Calculations on gaseous SnMe3(NHtBu)⁻ (doublet, anion of: (tert-butylamido)trimethyltin) with ωB97X-D3(BJ) (remark: the ion is at best metastable) yield a shortest center-to-ligand Sn-C distance of 2.184 Å, a longest Sn–C distance from the central atom to a ligand of 2.293 Å, a Sn–N distance of 2.249 Å, a θ_min(C–Sn–C) of 94 deg, a widest angle at tin between two Sn–C bonds of 102 deg and a minimum C-Sn-N angle of 89 deg.
Calculations on gaseous SnMe3(vinyl) (name: trimethyl(vinyl)tin) with ωB97X-D3(BJ) yield a shortest center-to-ligand Sn-C distance of 2.125 Å, a longest Sn–C distance from the central atom to a ligand of 2.134 Å, a θ_min(C–Sn–C) of 107 deg and a widest angle at tin between two Sn–C bonds of 110 deg.
Calculations on gaseous SnCpCl3 (name: trichloro(cyclopentadienyl)tin) with ωB97X-D3(BJ) yield a shortest center-to-ligand Sn-C distance of 2.136 Å, a longest Sn–C distance from the central atom to a ligand of 3.592 Å, a shortest center-to-ligand Sn-Cl distance of 2.286 Å, a longest Sn–Cl distance from the central atom to a ligand of 2.300 Å, a Cl-Sn-Cl bond angle of 107 deg and a minimum chlorine–tin–cyclopentadienyl angle of 88 deg.
With PBE0-D3(BJ), we obtain for gaseous Sn(C5Me5)2 a min. d(Sn-C) (central atom–ligand) of 2.579 Å, a longest tin-carbon distance from centre to ligand of 2.800 Å, a partial charge on the central Sn from IAO population analysis of 0.70 e and a net Bader charge on the Sn center of 0.96 e.
Calculations on gaseous SnMe3Ph⁺ (doublet, cation of: trimethyl(phenyl)tin) with ωB97X-D3(BJ) yield a shortest center-to-ligand Sn-C distance of 2.109 Å, a longest Sn–C distance from the central atom to a ligand of 2.294 Å, a θ_min(C–Sn–C) of 100 deg and a widest angle at tin between two Sn–C bonds of 117 deg.
Calculations on gaseous SnCpMe3 with PBE0-D3(BJ) yield a min. d(Sn-C) (central atom–ligand) of 2.134 Å, a longest tin-carbon distance from centre to ligand of 3.627 Å, a partial charge on the central Sn from IAO population analysis of 1.22 e and a net Bader charge on the Sn center of 1.61 e.
Calculations on gaseous SnCpMe3⁺ (doublet, cation of: (cyclopentadienyl)trimethyltin) with ωB97X-D3(BJ) yield a shortest center-to-ligand Sn-C distance of 2.109 Å, a longest Sn–C distance from the central atom to a ligand of 3.742 Å, a θ_min(C–Sn–C) of 116 deg, a widest angle at tin between two Sn–C bonds of 117 deg, a minimum carbon–tin–cyclopentadienyl angle of 80 deg and a widest angle at tin between carbon and a cyclopentadienyl ring centroid of 111 deg.
Calculations on gaseous SnMe(CF3)⁺ (doublet, cation of: methyl(trifluoromethyl)tin) with ωB97X-D3(BJ) yield a shortest center-to-ligand Sn-C distance of 2.131 Å, a longest Sn–C distance from the central atom to a ligand of 2.271 Å and a C-Sn-C bond angle of 112 deg.
With PBE0-D3(BJ), we obtain for gaseous SnCp2 a min. d(Sn-C) (central atom–ligand) of 2.527 Å, a longest tin-carbon distance from centre to ligand of 2.873 Å, a partial charge on the central Sn from IAO population analysis of 0.76 e and a net Bader charge on the Sn center of 1.02 e.